Simulation summary

We ran r2SCAN+rVV10 on iridium substituting for gallium (Ir_Ga) in tetragonal AlGaSb2 (P-4m2, tetragonal) (alloy with ordered site occupancies) and found that its nearest-neighbour distance dNN of Ir (neighbour: Sb), charge +1 is 2.56 Å and its Δr(Ir) from the lattice site, q = +1 is 0.03 Å.